a-InGaZnO4 (cooling rate 270 K/ps), O atom (of those within 4 Å) whose 1s level changes most at an O vacancy (charge 0) by r2SCAN ΔSCF (remark: not checked against measurements; a learned potential made the glass; some sites may ionize in a larger cell; some sites aren't minima in HSE06; some sites include a lasting rearrangement of the glass) -> O 1s ⟨ΔE_b⟩ over 32 sites (zero at the mean O binding energy of the film without defects) -0.06 eV, O 1s BE shift vs. the defect-free film's O mean (lowest of 32 sites) -1.01 eV, O 1s core-level binding energy shift relative to the O average in the defect-free film (maximum over 32 sites) 0.68 eV, O 1s ΔBE spread (1σ over 32 sites) 0.45 eV, relative O 1s binding energy (O mean in the defect-free film set to zero), mean across the 3 sites with 2 Ga + 1 Zn coordination 0.18 eV, mean O 1s core-level binding-energy shift over the 3 sites bonded to 2 In, 1 Ga and 1 Zn (relative to the O mean in the defect-free film) -0.13 eV